First-principles data

| Formula | Symmetry | Case | Functional | Remark | Result |
|---|---|---|---|---|---|
| vanadium aluminium carbide (V2AlC) | P6_3/mmc | platinum interstitial defect (Pt_i) | r2SCAN | - | local magnetic moment on Pt 0 Bohr magnetons; trace of the relaxation volume tensor 19.7 Å3; minimum Pt-Al distance 2.22 Å; minimum Pt-V distance 2.73 Å |
| zinc-blende InP | F-43m | O on P's site next to P on In's site, charge +1, C3v symmetry, atom: the defect's O, with 3 In as neighbours | r2SCAN | further local modes may be missing | highest single-atom vibrational wavenumber with all other atoms frozen 421 1/cm; Einstein wavenumber along the intermediate principal axis (all other atoms fixed) 420 1/cm; lowest principal Einstein frequency of the atom with the rest of the lattice held fixed 215 1/cm |
| bare (001) surface of C54-TiSi2 | - | C atom (bonded to 3 H and N; one of 6 alike) of intact adsorbed ZrCp(NMe2)3, at a coverage of 0.64/nm² | r2SCAN ΔSCF on r2SCAN+rVV10 geometries | not checked against measurements; the thin slab distorts; the surface is metastable, as it has a lower form; at best metastable, as a reacted form is lower | C 1s BE shift (adsorbate-free surface WF added, ref. C bonded to 3 H and N in ZrCp(NMe2)3 gas) -1.12 eV; initial-state part of the C 1s shift (relative to C bonded to 3 H and N in gaseous ZrCp(NMe2)3, after adding the adsorbate-free surface's work function) 0.93 eV; final-state (screening) part of the C 1s shift (relative to C bonded to 3 H and N in gaseous ZrCp(NMe2)3, after adding the adsorbate-free surface's work function) -2.05 eV |
| gas-phase reaction TaH3I2 + H2 → TaH4I + HI | - | - | collision-limit rate theory on PBE0-D3(BJ)//ωB97X-D3(BJ) | the same calculation in ωB97M-V missed its lab check on rates; no saddle was found, and the real rate may be far lower | common logarithm of an upper bound on the second-order rate coefficient in cm³ molecule⁻¹ s⁻¹ at 100 °C in the infinite-pressure limit -33.9; common logarithm of an upper bound on the second-order rate coefficient in cm³ molecule⁻¹ s⁻¹ at 200 °C in the infinite-pressure limit -28.4; common logarithm of an upper bound on the second-order rate coefficient in cm³ molecule⁻¹ s⁻¹ at 300 °C in the infinite-pressure limit -24.8; common logarithm of an upper bound on the second-order rate coefficient in cm³ molecule⁻¹ s⁻¹ at 400 °C in the infinite-pressure limit -22.3 |
| Si–Si bond oxidation by H2SO5 in water at a SiH(OH)-Si edge site of the H-capped Si10 cage cluster modeling Si(100) | - | 3 further explicit waters, etchant at 1 mol/L, its parts already together, a second alternative to the lowest path found, multistep oxidation | LC-ωPBE-D3(BJ)/SMD//B3LYP-D4 | this method missed its lab check | Δ‡G at 25 °C (greatest increase from the reactants or any preceding local minimum) 125.7 kJ/mol |
| zinc-blende ZnS | F-43m | Al on Zn's site next to a vacancy of Zn, charge -1, Cs symmetry, local vibrational mode: the highest of 5 found about its light atoms, mainly a stretch of S-Al | r2SCAN | the defect has a further local mode, which wasn't calculated | harmonic vibrational frequency 476 1/cm; ω_harm (64-site cell, 1 k-point) 478 1/cm; vibrational frequency in the harmonic approximation with one sulfur-32 atom 2.21 Å from the defect's aluminum replaced by sulfur-34 472 1/cm |
| a-GaZnO (Ga:Zn = 2:1) | - | O atom (bonded to 3 Ga; 3.71 Å from the defect) at interstitial H (charge -1; as a hydroxyl; nearest metals Ga at 2.4 Å, Zn at 2.5 Å, Zn at 2.7 Å, Ga at 3.2 Å and Ga at 3.2 Å) | r2SCAN | such values missed their lab check; a learned potential made the glass; metals trap two of the electrons | C_Q(¹⁷O) 4.94 MHz; asymmetry ηQ of the quadrupole coupling tensor 0.21 |
| TiN(001)/a-SiO2/TiN(001) MIM structure with 1.7 added oxygen atoms per nm² | - | Si atom (bonded to 4 O at 1.58 to 1.69 Å; bonded to the added O; 2.8 Å into the amorphous SiO2 from the electrode's outer plane) at interstitial O (1.8 Å into the amorphous SiO2 from the electrode's outer plane) in a stack | PBEsol ΔSCF on r2SCAN geometries | atoms' shifts narrowly missed their lab check; one small model of the interface; the frozen core made Si's shifts 12% too large in test molecules | Si 2p BE shift vs. the same atom without the defect 0.10 eV; initial-state Si 2p binding energy shift relative to the same atom in the defect-free structure -0.40 eV; core-hole screening contribution to the Si 2p shift with respect to the same atom in the absence of the defect 0.50 eV |
| BiSbTe3 | P2/m | tungsten interstitial defect (W_i), ordered phase of the alloy, optimal growth conditions for incorporation, W chemical potential 0 eV relative to its elemental reference | r2SCAN+rVV10 with HSE06 band edges | an unsure finite-size correction; a lower state may be missing; not checked against measurements | formation energy E_f of the defect with charge +6 for a Fermi level at the top of the valence band 2.37 eV; formation energy E_f of the defect with charge +4 for a Fermi level at the top of the valence band 2.13 eV; formation energy E_f of the defect with charge +3 for a Fermi level at the top of the valence band 2.02 eV; formation energy E_f of the defect with charge +2 for a Fermi level at the top of the valence band 2.29 eV; formation energy E_f of the defect with charge +1 for a Fermi level at the top of the valence band 2.78 eV; formation energy E_f of the defect with charge 0 for a Fermi level at the top of the valence band 3.07 eV |
| SiO2/GaN stack with interfaces on the polar GaN faces | - | Ga atom (bonded to 3 N at 1.98 to 2.02 Å; 3.0 Å from the defect's centre; 0.6 Å into the GaN from the interface at the Ga face (0001) of GaN) at an O vacancy with added F (charge 0; spin moment 1 μB; 1.0 Å into the amorphous SiO2 from the interface at the Ga face (0001) of GaN) in a stack | r2SCAN ΔSCF on HSE06 geometries | atoms' shifts narrowly missed their lab check; one small model of the interface; the mean of any spin-split line | Ga 2p BE shift vs. the same atom without the defect -0.93 eV |
| AlH(CH3) adsorbed on Al-terminated RuAl(100) precovered with 13.0 F per nm² | - | 1.07 nm² cell | optB88-vdW//rev-vdW-DF2 | the same calculation in rev-vdW-DF2 missed its lab check on clean surfaces; a bond is so stretched that an adsorbate may be little more than its pieces; the layer rearranges into a higher form than its reference, and a lower one may exist; it binds differently on the clean surface | ΔE_ads relative to the clean surface (positive = weaker adsorption) -2.89 eV |
| Ga vacancy near the interface of SiO2 on the polar faces of Al0.25Ga0.75N | - | 0.8 Å into the Al0.25Ga0.75N from interface 1, the metal face, (0001), of Al0.25Ga0.75N against SiO2, at a site bonded to 3 N + 1 O, Fermi level at the VBM of Al0.25Ga0.75N, against α-Ga | r2SCAN | one site in one model; includes a wider rearrangement of the stack; not converged with the cell's size; not checked against measurements | E_f (q = -1) 8.05 eV; E_f (q = -3) 11.63 eV |
| the gas-phase ligand exchange SiHBr3 + AlH3 → SiH2Br2 + AlH2Br | - | - | ωB97M-V//ωB97X-D3(BJ) | - | Eckart κ(T) for the highest transition state at T = 100 °C 1; Eckart κ(T) for the highest transition state at T = 200 °C 1; Eckart κ(T) for the highest transition state at T = 300 °C 1; Eckart κ(T) for the highest transition state at T = 400 °C 1 |
| interstitial O near the interface of SiO2 on Si0.75Ge0.25(110) strained to Si | - | 3.3 Å into the amorphous SiO2 from interface 1, bonded to 2 Si at charge 0, bonded to 2 Si at charge -2, Fermi level at the VBM of Si0.75Ge0.25, against O2 molecules | HSE06 | one site in one model; not checked against measurements | E_f (q = 0) -2.22 eV |
| In-Ga-Zn oxide (amorphous, 2:3:1 metal atomic ratio) | - | O atom (bonded to 2 In and 1 Ga; 2.99 Å from the defect) at interstitial H (charge +1; as a hydroxyl; nearest metals Ga at 2.4 Å, In at 2.5 Å, Ga at 2.5 Å, Ga at 2.8 Å and Ga at 3.0 Å) | LAK on r2SCAN geometries | such values missed their lab check; a learned potential made the glass; includes a lasting rearrangement of the glass | C_Q(¹⁷O) 5.56 MHz |
| hydroxylated monoclinic HfO2(-111), with 2.3 terminal OH and 2.3 bridging OH per nm² | - | band of the O-H stretch of OH bonded to Hf (one mode per cell) at the reacting site before the step O-H* + InMe3 → O-InMe2* + CH4, 1.3 nm² cell | r2SCAN+rVV10 | such values missed their lab check in r2SCAN+rVV10 | harmonic frequency 3809 1/cm; Morse-estimated fundamental ν01 3623 1/cm; harmonic frequency with H replaced by D 2772 1/cm |
| amorphous Al2O3 on amorphous InGa3Zn2O8 | - | O atom (bonded to 3 Al at 1.77 to 2.01 Å; 4.1 Å from the defect's centre; 4.1 Å into the amorphous Al2O3 from the other interface) at an O vacancy (charge +2; 5.2 Å into the amorphous Al2O3 from the interface) in a stack | r2SCAN ΔSCF on HSE06 geometries | atoms' shifts narrowly missed their lab check; one small model of the interface | O 1s BE shift vs. the same atom without the defect 1.94 eV |
| short-circuited Pt/o-Hf0.5Zr0.5O2/Pt heterostructure (polar Pca2_1 phase, all layers (111)-oriented) | - | 6 cation planes thick, ordered alloy, fcc Pt strained to fit the film, abrupt single-domain model, polarization counted from cubic fluorite, with 1/2 H added for each outermost cation at its top interface, polarized away from the top interface, at the interface that the polarization points away from | r2SCAN+rVV10 | not checked against measurements | areal density of O-H bonds 2.2 per nm²; shortest length of O-H bonds 1.01 Å; mean length of O-H bonds 1.01 Å |
| AlGa3P4 | P-43m | magnesium interstitial defect (Mg_i), atomically ordered alloy | r2SCAN with HSE06 band edges | a lower state may be missing; such peaks were too low in GaN | Eem (radiative h⁺ capture, initial charge 0) 0.53 eV |
| anatase TiO2 | I41/amd | F on O's site next to Y on Ti's site, charge +1, spin 1/2, about C2v symmetry, nucleus: O with 2 Ti at 2.13 to 2.14 Å and 1 Y at 2.33 Å, with the most spin | HSE06 | a lower, rearranged state exists | spin-up minus spin-down p occupation in the atom's PAW sphere 0.709 electrons |
| individual Sn adatom on the Ru(0001) slab with all fcc sites occupied by H atoms | - | not reacted with the substrate | PBEsol | the same calculation in r2SCAN+rVV10 missed its lab check; includes the adatoms' reaction with the surface's H; the program warned about an electronic state | adatom adsorption energy vs. free atom, sign chosen so that positive means bound 3.78 eV |
| the aqueous cleavage of the Ge-O bond of Ge(OGeH3)2(OH)-OGeH3 (a cluster model of GeO2) by F⁻ | - | 3 further explicit waters, etchant at 1 mol/L, associative path | LC-ωPBE-D3(BJ)/SMD//B3LYP-D4 | this method missed its lab check | Gibbs energy change ΔG for forming the prereaction complex from the separated reactants at 25 °C 29.5 kJ/mol; ΔG‡(TS1) vs. separated reactants (Ge–F formation, 25 °C) 41.4 kJ/mol; Gibbs free energy at 25 °C of adduct intermediate Int1 referenced to the infinitely separated reactants 31.6 kJ/mol; relative Gibbs energy of TS2 (2 H transfers, 25 °C, separated reactants = 0) 81.8 kJ/mol; second-intermediate free energy referenced to the free reactants (adduct, 25 °C) 83.0 kJ/mol; ΔG(separated reactants → adduct IM3) at 25 °C 85.1 kJ/mol |
| (111) face of bare silver | - | ordered monolayer of the carboxylic acid C12H25NO2 (R-COOH → RCOO* + ½ H2, R = 11-aminoundecyl) | BEEF-vdW on rev-vdW-DF2 geometries | this kind of calculation missed its lab check | grafting density giving the lowest per-molecule energy (of 3.97, 4.63 and 5.56) 4.63 molecules/nm² |
| the reaction SiH2I2* → SiHI2* + H* on Si-terminated IrSi(011) (axes b < a < c) precovered with 5.1 F per nm² | - | 1.57 nm² cell | rev-vdW-DF2 | not checked against measurements; it may split as it lands | surface reaction energy ΔE, each adsorbate in its own cell -1.72 eV |
| a-InZnO (In:Zn = 1:2) | - | O atom (neighbours Zn at 1.96 Å (which has 4 O), In at 2.15 Å (5 O), In at 2.15 Å (4 O), Zn at 2.21 Å (5 O); 2.2 Å from the defect) at an O vacancy (charge +2; the missing O was bonded to 1 In and 3 Zn; nearest metals Zn at 2.0 Å, Zn at 2.1 Å, Zn at 2.5 Å, In at 2.8 Å and In at 2.9 Å) | r2SCAN with half a core hole | such values missed their lab check; a learned potential made the glass; includes a lasting rearrangement of the glass | O K-edge NEXAFS onset shift referenced to the same atom without the defect 0.26 eV; O K-edge absorption centroid shift relative to the same atom without the defect -0.13 eV |
| bare Ti(0001) | - | reaction WF6 → WF5* + F* (dissociative adsorption), 1.19 nm² cell | r2SCAN+rVV10 | this method missed its lab check on barriers; a lower path may exist; no saddle was found; r2SCAN+rVV10's magnetism here may be an artefact; the barrier from the intact adsorbed state is unknown | forward barrier from the beginning of the reaction path 0.00 eV |
| 4H-carborundum | P6_3mc | hydrogen interstitial defect paired with a germanium substitutional on silicon (H_i–Ge_Si), at the k site of Si, total magnetic moment 1 μ_B for q = 0 and 0 μ_B for q = -1 | r2SCAN | one charge is never the lowest (negative U); the pair isn't bound at some charges; such values missed their lab check | Franck–Condon shift dFC in charge state 0, from the geometry of charge state -1 0.55 eV; mean number of phonons emitted (Huang–Rhys factor) on relaxing in charge state 0 from the charge -1 geometry 8.5; energy of the effective phonon mode at charge 0, 1D configuration coordinate for the 0/-1 transition 59 meV; Franck–Condon shift dFC in charge state -1, from the geometry of charge state 0 0.60 eV; mean number of phonons emitted (Huang–Rhys factor) on relaxing in charge state -1 from the charge 0 geometry 8.7; energy of the effective phonon mode at charge -1, 1D configuration coordinate for the 0/-1 transition 65 meV |
| one adsorbed platinum atom at a step with a triangular microfacet (B type) on the (111) surface of rhodium | - | - | transition-state theory on RPBE with PBEsol's prefactor | the same calculation in r2SCAN+rVV10 missed its lab check on barriers | rate constant k(25 °C) per path for terrace hops 7.3e+08 s⁻¹; rate constant k(100 °C) per path for terrace hops 3.4e+09 s⁻¹; rate constant k(250 °C) per path for terrace hops 1.9e+10 s⁻¹; rate constant k(400 °C) per path for terrace hops 5.1e+10 s⁻¹ |
| a-InGaO (In:Ga = 2:1) | - | O atom (bonded to 3 Ga; 2.49 Å from the defect) at an O vacancy (charge 0; the missing O was bonded to 2 In and 1 Ga; nearest metals Ga at 1.7 Å, In at 1.9 Å, In at 2.4 Å, In at 3.0 Å and Ga at 3.1 Å) | r2SCAN | such values missed their lab check; a learned potential made the glass | C_Q(¹⁷O) 5.73 MHz; asymmetry ηQ of the quadrupole coupling tensor 0.64 |
| AlSb (F-43m) at 6.25% Cd occupancy of the Al site (1.1×10²¹ Cd atoms per cm³) | - | regular array of uncharged dopant atoms, r2SCAN+rVV10-optimized cell of the undoped host, spin-orbit effects omitted | r2SCAN | not checked against measurements | ratio of doped to pristine band group velocity at the Fermi level, with supercell folding corrected for 0.98; Bloch character of the unfolded band at the Fermi energy 73 %; Cd-projected weight of the band at EF 4.6 %; contribution of the replaced host atom to the band at the Fermi surface before doping 0.9 % |
| atomic H adsorbed on Co/Si-terminated CoSi(100) precovered with 1.9 (EtCp) per nm² | - | cell cross-section 1.56 nm^2 | RPBE//rev-vdW-DF2 | the same calculation in rev-vdW-DF2 missed its lab check on clean surfaces | formation energy with H2(g) as the reference state -0.09 eV |
| [Ge(C4H3O5)(OH)3]²⁻(aq) | - | trigonal bipyramidal, singlet, ligand bound by 1 alcohol O and 1 carboxyl O; ligand, in any protonation state: L-malate | ωB97M-V/SMD//B3LYP-D4 with 12 explicit outer waters | - | net IAO charge on the outer-sphere waters -0.52 e |